Calculated properties

Calculations on Bi2TiO5 (Cmc21) with DFT (r2SCAN) yield an elastic constant C44 of 35.6 GPa, an elastic constant C55 of 35.8 GPa and an elastic constant C66 of 58.4 GPa.
With r²SCAN+rVV10, we obtain for cubic Sr8ON4 (F-43m, cubic) an elastic constant C11 of 58.8 GPa, an elastic constant C12 of 40.3 GPa and an elastic constant C44 of 28.8 GPa.
With DFT (r2SCAN), we obtain for orthorhombic TiGe (Pnma, orthorhombic) an elastic constant C11 of 205 GPa, an elastic constant C12 of 108 GPa, an elastic constant C13 of 75.6 GPa, an elastic constant C22 of 235 GPa, an elastic constant C23 of 78.5 GPa and an elastic constant C33 of 266 GPa.
With r²SCAN+rVV10, we obtain for monoclinic C3H6ClNO (P2_1/c, monoclinic) an elastic constant C44 of 5.4 GPa, an elastic constant C55 of 4.2 GPa, an elastic constant C66 of 9.6 GPa, an elastic constant C15 of 1.9 GPa, an elastic constant C25 of 1.6 GPa and an elastic constant C35 of 0.7 GPa.
Calculations on triclinic CuMgMn4O8 (P1, triclinic) with r²SCAN+U yield an elastic constant C24 of 1.7 GPa, an elastic constant C25 of -4.6 GPa, an elastic constant C26 of -2.0 GPa, an elastic constant C34 of 5.5 GPa, an elastic constant C35 of 5.2 GPa and an elastic constant C36 of -1.3 GPa.
Calculations on orthorhombic HfTiNi (Cmcm, orthorhombic) with DFT (r2SCAN) yield an elastic constant C11 of 203 GPa, an elastic constant C12 of 119 GPa, an elastic constant C13 of 122 GPa, an elastic constant C22 of 170 GPa, an elastic constant C23 of 115 GPa and an elastic constant C33 of 207 GPa.
With DFT (r2SCAN), we obtain for Gd2SiO5 (P21/c) an elastic constant C44 of 81.4 GPa, an elastic constant C55 of 70.4 GPa, an elastic constant C66 of 78.8 GPa, an elastic constant C15 of -1.1 GPa, an elastic constant C25 of 13.9 GPa and an elastic constant C35 of -10.3 GPa.
Calculations on monoclinic C6H8CuIN2 (P2_1/c, monoclinic) with r²SCAN+rVV10 yield an elastic constant C44 of 7.5 GPa, an elastic constant C55 of 6.3 GPa, an elastic constant C66 of 2.9 GPa, an elastic constant C15 of -5.3 GPa, an elastic constant C25 of 1.6 GPa and an elastic constant C35 of -0.3 GPa.
Calculations on Na3TiCl6 (P21/c) with r²SCAN+U yield an elastic constant C46 of -2.2 GPa.
With DFT (r2SCAN), we obtain for rhombohedral NbZn3Ga3 (R-3m, rhombohedral) an elastic constant C11 of 223 GPa, an elastic constant C12 of 66.6 GPa, an elastic constant C13 of 47.0 GPa, an elastic constant C33 of 192 GPa, an elastic constant C44 of 52.0 GPa and an elastic constant C14 of 13.0 GPa.
With DFT (r2SCAN), we obtain for Y4CuS2 (Cmcm) an elastic constant C44 of 36.0 GPa, an elastic constant C55 of 41.3 GPa and an elastic constant C66 of 61.1 GPa.
Calculations on Sr2Cu4SnAs3 (P-4m2) with DFT (r2SCAN) yield an elastic constant C11 of 118 GPa, an elastic constant C12 of 55.3 GPa, an elastic constant C13 of 58.3 GPa, an elastic constant C33 of 126 GPa, an elastic constant C44 of 40.8 GPa and an elastic constant C66 of 41.1 GPa.
Calculations on triclinic BaTi11O20 (P-1, triclinic) with r²SCAN+U yield an elastic constant C44 of 84.4 GPa, an elastic constant C55 of 94.4 GPa, an elastic constant C66 of 81.3 GPa, an elastic constant C14 of 3.0 GPa, an elastic constant C15 of -4.0 GPa and an elastic constant C16 of -2.9 GPa.
Calculations on LaRu3B2 (P6/mmm) with DFT (r2SCAN) yield an elastic constant C11 of 369 GPa, an elastic constant C12 of 168 GPa, an elastic constant C13 of 139 GPa, an elastic constant C33 of 370 GPa and an elastic constant C44 of 98.3 GPa.
With r²SCAN+U, we obtain for rhombohedral NiTi(PO4)2 (R3, rhombohedral) an elastic constant C11 of 250 GPa, an elastic constant C12 of 114 GPa, an elastic constant C13 of 90.3 GPa, an elastic constant C33 of 209 GPa, an elastic constant C44 of 57.1 GPa and an elastic constant C14 of -2.2 GPa.
Calculations on NdTmS3 (P21/m) with DFT (r2SCAN) yield an elastic constant C46 of -3.5 GPa.
Calculations on Ba2Hg3Pd7O14 (C2/m) with DFT (r2SCAN) yield an elastic constant C11 of 139 GPa, an elastic constant C12 of 64.3 GPa, an elastic constant C13 of 93.0 GPa, an elastic constant C22 of 114 GPa, an elastic constant C23 of 102 GPa and an elastic constant C33 of 261 GPa.
Calculations on monoclinic YZrSe3 (C2, monoclinic) with r²SCAN+rVV10 yield an elastic constant C11 of 118 GPa, an elastic constant C12 of 28.6 GPa, an elastic constant C13 of 34.1 GPa, an elastic constant C22 of 113 GPa, an elastic constant C23 of 34.8 GPa and an elastic constant C33 of 81.5 GPa.
Calculations on Ca2ScMoO6 (C2/m) with r²SCAN+U yield an elastic constant C11 of 274 GPa, an elastic constant C12 of 89.5 GPa, an elastic constant C13 of 137 GPa, an elastic constant C22 of 278 GPa, an elastic constant C23 of 111 GPa and an elastic constant C33 of 272 GPa.
With r²SCAN+U, we obtain for triclinic MnTa3(PO4)6 (P1, triclinic) an elastic constant C44 of 22.2 GPa, an elastic constant C55 of 52.7 GPa, an elastic constant C66 of 45.3 GPa, an elastic constant C14 of -4.6 GPa, an elastic constant C15 of -4.9 GPa and an elastic constant C16 of -7.8 GPa.
With DFT (r2SCAN), we obtain for monoclinic Pd4AgTe (P2_1/m, monoclinic) an elastic constant C44 of 34.5 GPa, an elastic constant C55 of 29.8 GPa, an elastic constant C66 of 25.7 GPa, an elastic constant C15 of 12.9 GPa, an elastic constant C25 of 8.3 GPa and an elastic constant C35 of 26.5 GPa.
Calculations on pre-perovskite lead titanate (I4/m, tetragonal) with DFT (r2SCAN) yield an elastic constant C16 of -2.7 GPa.
Calculations on rhombohedral AgScTe2 (R3m, rhombohedral) with r²SCAN+rVV10 yield an elastic constant C11 of 74.6 GPa, an elastic constant C12 of 33.2 GPa, an elastic constant C13 of 43.9 GPa, an elastic constant C33 of 105 GPa, an elastic constant C44 of 9.4 GPa and an elastic constant C14 of -3.6 GPa.
With DFT (r2SCAN), we obtain for orthorhombic Ca6In5Bi (Cmmm, orthorhombic) an elastic constant C44 of 26.7 GPa, an elastic constant C55 of 34.2 GPa and an elastic constant C66 of 14.3 GPa.